SOGGA gives PtIr<sub>2</sub>Ti<sub>3</sub>(101) surface (P4/mmm) (11.1 Å film) an electronic density of states near the Fermi level (within about 0.2 eV) of 0.917 states/eV per atom.
SG4 gives a (001) thin film of LaCa<sub>4</sub>Se<sub>5</sub> (about 15 Å thick ({100} on the underlying cubic axes)) an electronic density of states near the Fermi level (within about 0.2 eV) of 0.159 states/eV per atom.
HISS+SOC predicts that the (110) surface of MgNi2Ga (P4/mmm) (6.2 Å film) (remark: doubtful) has an electronic density of states near the Fermi level (within about 0.2 eV) of 0.541 states/eV per atom.
HSE06 predicts that PbPdYb(10-10) surface (P-62m) (6.8 Å film) (remark: doubtful) has an electronic density of states near the Fermi level (within about 0.2 eV) of 0.492 states/eV per atom.
MGGAC predicts that the (101) surface of CsRu2As2 (I4/mmm) (3.9 Å film) (remark: doubtful) has an electronic density of states near the Fermi level (within about 0.2 eV) of 0.705 states/eV per atom.
MS-PBEl predicts that TiZrHf<sub>2</sub>N<sub>2</sub>(010) surface (Amm2) (15.0 Å film) has an electronic density of states near the Fermi level (within about 0.2 eV) of 0.677 states/eV per atom.
WC predicts that L12 CuAu<sub>3</sub>(311) surface (7.2 Å film) has an electronic density of states near the Fermi level (within about 0.2 eV) of 0.264 states/eV per atom.
HSE06 gives a (110) thin film of Cu<sub>3</sub>RuY<sub>4</sub> (about 7 Å thick) an electronic density of states near the Fermi level (within about 0.2 eV) of 0.615 states/eV per atom.
HSE06 gives Pb<sub>2</sub>AlHf<sub>5</sub>(101) surface (I4/mcm) (4.9 Å film) an electronic density of states near the Fermi level (within about 0.2 eV) of 0.694 states/eV per atom.
HSE06 predicts that a (110) thin film of Zn<sub>3</sub>YCa<sub>2</sub> (about 8 Å thick, with Mg for the outermost Ca) has an electronic density of states near the Fermi level (within about 0.2 eV) of 0.504 states/eV per atom.
HSE06 predicts that V5Cr3 (P4/mmm) has an electronic density of states near the Fermi level (within about 0.2 eV) of 0.957 states/eV per atom.
vdW-DF-C09 gives Ba<sub>6</sub>NO<sub>3</sub>F<sub>2</sub>(010) surface (C2/m) (17.6 Å film) an electronic density of states near the Fermi level (within about 0.2 eV) of 0.252 states/eV per atom.
r2SCAN-L gives a (11-20) film of NiSn (about 14 Å thick) an electronic density of states near the Fermi level (within about 0.2 eV) of 0.552 states/eV per atom.
TM gives AlIn<sub>2</sub>Te<sub>4</sub>(101) surface (I-42m) (11.3 Å film) an electronic density of states near the Fermi level (within about 0.2 eV) of 0.354 states/eV per atom.
HSE06 predicts that Au<sub>6</sub>Ca<sub>2</sub>Sb(10-10) surface (P-3m1) (11.0 Å film) has an electronic density of states near the Fermi level (within about 0.2 eV) of 0.289 states/eV per atom.
HSE06 predicts that AgAu<sub>2</sub>RhMg<sub>4</sub>(11-20) surface (R-3m) (4.5 Å film) (remark: doubtful) has an electronic density of states near the Fermi level (within about 0.2 eV) of 0.395 states/eV per atom.